| Formula | Space group | Case | Theory | out-of-plane strain normal to (001) [%] |
|---|---|---|---|---|
| tetragonal HfVO4 | #119 | -1% (001) biaxial strain | GGA-PBE | 1.409 |
| tetragonal MnO2 | #102 | -1% (001) biaxial strain | GGA-PBE | 0.777 |
| tetragonal NaLi2CuTiSe4 | #111 | -3% (001) biaxial strain | GGA-PBE | 1.991 |
| tetragonal Ir2Pd | #139 | +0.8% (001) biaxial strain | GGA-PBEsol | -0.865 |
| AgSbF2Br2 | P4mm | +1% biaxial strain in the (001) plane | PBE+D3(BJ) | -1.686 |
| tetragonal Na3Ag3O2I2 | #115 | -2% (001) biaxial strain | GGA-PBEsol | 2.273 |
| chalcopyrite ZnGeP2 | #122 | -2% (001) biaxial strain | r²SCAN | 1.775 |
| PX-phase PbTiO3 | - | +0.75% (001) biaxial strain | GGA-PBEsol | -0.379 |
| tetragonal ordered Hf0.5Ti0.5O2 | #113 | -1.2% (001) biaxial strain | GGA-PBEsol | 0.788 |
| MnFeNi6 | P4/mmm | +0.8% biaxial strain in the (001) plane | DFT-LDA | -0.952 |
| tetragonal MoAl2 | #141 | +1% (001) biaxial strain | GGA-PBE | -1.187 |
| tetragonal GeScInSe4 | #119 | +1% (001) biaxial strain | GGA-PBEsol | -0.454 |
| matlockite (PbFCl) | - | +3% (001) biaxial strain | GGA-PBE | -3.973 |
| tetragonal BaSrZr2O6 | #123 | -0.75% (001) biaxial strain | GGA-PBEsol | 0.370 |
| tetragonal Si2CGe | #122 | +2% (001) biaxial strain | r²SCAN | -1.530 |
| FeNiN | P4/mmm | +1.5% biaxial strain in the (001) plane | GGA-PBE | -0.705 |
| rutile CoF2 | - | -3% (001) biaxial strain | GGA-PBEsol | 2.978 |
| tetragonal ordered Sc0.6Ga0.4N | #139 | -2.4% (001) biaxial strain | GGA-PBE | 2.024 |
| HfZrO4 | P-4m2 | -1.6% biaxial strain in the (001) plane | GGA-PBEsol | 0.749 |
| tetragonal ordered Hf0.5Zr0.5N | #99 | +2% (001) biaxial strain | GGA-PBEsol | -0.839 |
| tetragonal ordered Hg0.25Zn0.75S | #115 | -1.2% (001) biaxial strain | GGA-PBEsol | 1.505 |
| tetragonal In2BAlN4 | #82 | -2% (001) biaxial strain | GGA-PBEsol | 2.405 |
| tetragonal Fe3Ni2 | #123 | +1% (001) biaxial strain | GGA-PBEsol | -0.944 |
| tetragonal YNi2Si2 | #139 | +1.5% (001) biaxial strain | GGA-PBEsol | -1.317 |